- 2H-YCuO2 (space group P63/mmc, No. 194), -1.6% biaxial strain in the (10-10) plane: HSE computed band gap 3.9 eV [measured: unstrained YCuO2 (phase not stated): optical gap 3.5 eV]
- Al2 Ta1 Ti1 (space group P2/m, No. 10): SG4 computed band gap 0.0 eV
- Ag2 Ba1 F8 Ti1 (space group P2/m, No. 10), +0.75% biaxial strain in the (100) plane: B3PW91 computed band gap 4.0 eV
- CsKGeCl6 (space group F-43m): vdW-DF computed band gap 1.4 eV
- Al5 Rh3 (space group P4mm, No. 99): HSE computed band gap 0.0 eV
- Co2 In3 Mn1 (space group Cmmm, No. 65): HSE (remark: doubtful: the cell isn't fully relaxed) computed band gap 0.0 eV
- stannite CZTS: HSE computed band gap 1.3 eV
- O6 Si1 Sn2 Ti1 (space group R3, No. 146): HSE computed band gap 2.3 eV
- Al1 Ga2 In1 O6 (space group R-3, No. 148): DD-RSH-CAM computed band gap 6.0 eV
- nickel diantimonide (space group Fm-3m, No. 225), on the lattice of PtSb2: r²SCAN computed band gap 0.0 eV
- PtPd2Cu (space group P4/mmm): HSEsol computed band gap 0.0 eV
- AlS (space group P63/mmc), at 3 GPa: r²SCAN+rVV10 computed band gap 1.6 eV
- Al5 In2 Sb7 (space group R3m, No. 160): HSE computed band gap 1.2 eV
- S5 Se3 Zr4 (space group Pm, No. 6): HSE computed band gap 1.3 eV
- Al2 C3 Cr6 Ga1 (space group C2/m, No. 12): rev-vdW-DF2 computed band gap 0.0 eV
- chalcopyrite CuBSe2, -4.5% biaxial strain in the (100) plane, other dimensions held: HSE computed band gap 2.0 eV
- CsPbBr3 (space group R-3c): GLLB-SC computed band gap 3.5 eV
- Al1 Ni1 W2 (space group Pmm2, No. 25): LDA computed band gap 0.0 eV
- L12 Au3Cu, -4.5% uniaxial strain along [111], other dimensions held: LDA (VWN) computed band gap 0.0 eV [measured: unstrained Au3Cu (ordered L1_2, Pm-3m): band gap 0 eV (metallic, no gap)]
- W3S5Se (space group P3m1): HSE06+D3(BJ) computed band gap 1.2 eV
- Ni1 Ru1 Sc2 (space group P4/mmm, No. 123), at 5 GPa: r²SCAN+rVV10 computed band gap 0.0 eV
- Cs2SnP2 (space group Ibam): GGA-PBEsol computed band gap 1.2 eV
- Ba1 Ca1 Te2 (space group R3m, No. 160), on the lattice of BaSrTe2: HSE computed band gap 2.5 eV
- TlGa2AlAs4 (space group I-42m): GGA-PBEsol (remark: doubtful: the gap is so narrow that the bands may be crossed or inverted) computed band gap 0.1 eV
- CdSn4O5 (space group I-4m2): LDA computed band gap 0.0 eV
- B2 Se4 Sn1 (space group I422, No. 97): LDA computed band gap 1.6 eV
- O6 Si2 Sn1 (space group Ima2, No. 46): GGA-PBEsol computed band gap 3.3 eV
- Ag2 La2 O5 (space group C2/m, No. 12), -4.5% biaxial strain in the (100) plane: HSE computed band gap 0.0 eV
- Ba1 Ca2 O6 Se1 (space group R-3, No. 148), +2% biaxial strain in the (0001) plane, other dimensions held: HSE computed band gap 4.3 eV
- MoGe2C3 (space group P3m1), on the lattice of MoSi2C3: HSE computed band gap 0.0 eV
- Y3Ag2AuCu3In3 (space group Imm2): HSE computed band gap 0.0 eV
- K3 Se4 V1 (space group I-43m, No. 217): r²SCAN+SOC computed band gap 1.3 eV